Calculated properties

r²SCAN ΔSCF on r²SCAN+rVV10 geometries run on Rh(111) (clean surface), surface Rh atom (bonded to H and 9 Rh, and to Si of the adsorbate; 0.1 Å above the adsorbate-free surface's top heavy atom) beside the adsorbed product of the step SiH2Cl* → SiH2* + Cl* (earlier: SiH2Cl2 dissociates at its bond to Cl), coverage = 1.01/nm2 (remark: its lab check passed, but had no case like this; the product may have lower forms) finished: EB(Rh 3d5/2) (EF = 0, calibrated to one experimental line) = 307.10 eV, ΔBE(Rh 3d5/2) vs. the substrate peak = -0.12 eV, initial-state contribution to the Rh 3d5/2 core-level shift relative to the substrate peak = -0.39 eV, Rh 3d5/2 core-level shift from the substrate line (final-state part only) = 0.27 eV